Calculated properties

formula  system  method  remark  log10 of the equilibrium fractional coverage by the intact molecule at 250 °C, ignoring reactions
methylated a-SiO2 (SiOCH model) with 2.8 Si-CH3 and 1.4 OH per nm²  H2 adsorbed on a full inhibitor layer of methanesulfonic acid (bound by MeSO3H + OH* → CH3SO3* + H2O; 0.7 per nm²), 10 Pa gas pressure, 1.45 nm² cell  transition-state theory on r²SCAN+rVV10  this method missed its lab check on layers' densities and losses; one patch of a glass that a learned potential made; the slab may have a lower form  -6.9